First-principles data

According to PBEsol, the magnesium manganese oxide Mg$_3$MnO$_4$ in C2/m (-0.75% uniaxial deformation along [001]) has a longest distance from Mg to its first shell of neighbours of 2.129 Å and a mean transverse strain of 0.175 %.